Calculated properties

crystal	space group	system	theory	mean relative phonon linewidth at 300 K (BTE, r2SCAN+U, one element's mass changed) [%]	κ_C/(κ_P + κ_C) at T = 300 K (phonon BTE, r2SCAN+U, mass substitution on one element) [%]	proportion of heat-carrying phonon scattering caused by 4-phonon interactions at 300 K (Peierls-Boltzmann equation, r2SCAN with a Hubbard U correction, one element assigned a different mass) [%]	phonon MFP at 50% κ_L accumulation at 300 K from the r2SCAN+U BTE with the atomic mass of one element modified [nm]
CrFeMgO₄	Imma	temperature: 300, mass of: Fe, mass: 300.0	Boltzmann equation in r2SCAN+U, with Fe's mass set to 300	1.07	1.42	4.1	252.9